Simulation summary

O interstitial near the m-HfO₂(001)/a-SiO₂ interface, 0.3 Å into the monoclinic HfO2 from interface 2, bonded to 2 O at charge +2, bonded to 2 Hf + 1 Si at charge -2; TASK (remark: one site in one model; a metastable level in HSE06; the same calculation in HSE06 missed its lab check); trap energy above the monoclinic HfO₂ valence band, 0/-1 transition 2.08 eV; trap energy above the monoclinic HfO₂ valence band, -1/-2 transition 1.53 eV